Si on Sb's site in LaSbO4 (P21/c) (in the growth that favours it most) was studied in r2SCAN with HSE06 band edges (remark: further charges may be stable), where its ΔHf (EF = E_VBM + Eg/2) equals 1.76 eV.
Within r2SCAN+rVV10 with HSE06 band edges, an O-site vacancy in K5AgO2S (P4/mmm, tetragonal) (remark: further charges may be stable) is found to have a zero-phonon energy for electron capture at a centre of charge +1 of 1.63 eV, a relaxation energy for electron capture in charge state +1 of 0.52 eV, an average vibrational quantum for electron capture by a centre of charge +1 of 46 meV, a lower bound on the Huang–Rhys factor S for electron capture in charge state +1 of 11.3, a classical barrier for nonradiative electron capture in the +1 charge state of 0.60 eV and an emission peak energy for radiative electron capture in charge state +1 of 1.11 eV.
Within HSE06 hybrid DFT, antisite As on the B sublattice in cubic BAs (F-43m, cubic) is found to have a total magnetisation (charge state +2) of 0 μ_B, a total magnetisation (charge state +1) of 1 μ_B and a total magnetisation (charge state 0) of 0 μ_B.
Antisite Se on the Cd sublattice in Cd2SeS (P3m1, trigonal) (Wyck. 1b, frac. coords. 1/3 2/3 0.48) was studied in r2SCAN+rVV10 with HSE06 band edges (remark: further charges may be stable), where its photoluminescence linewidth at 300 K for recombination of a conduction-band electron with the defect in charge state +1 equals 0.40 eV.
Within HSE06 hybrid DFT, Mg at the Al position in GaAlSb2 (R3m, rhombohedral) is found to have an acceptor level (0/-1) above Ev of 0.03 eV and an acceptor level (0/-1) below Ec of 1.02 eV.
Within PBE0, C at the Al position neighboring Zr at the Al position in alpha-Al2O3 (remark: C_Al–Zr_Al(0) has rearranged away from the named sites; C_Al–Zr_Al(-2) has rearranged away from the named sites; the host may rearrange around C_Al–Zr_Al(-2)) is found to have a transition level (0/-2) above Ev of 6.16 eV.
Within r2SCAN meta-GGA, the (010) surface of La2Pd3Al5 (Ibam) (ending in Al over LaPd) is found to have an average surface stress (fxx + fyy)/2 (positive in tension) of 0.6 N/m.
Al at the Hf position neighboring N at the O position in monoclinic HfO2 (P2_1/c, monoclinic) was studied in r2SCAN meta-GGA (remark: Al_Hf–N_O(+4) has rearranged away from the named sites), where its transition level (+4/+3) above Ev equals 0.19 eV.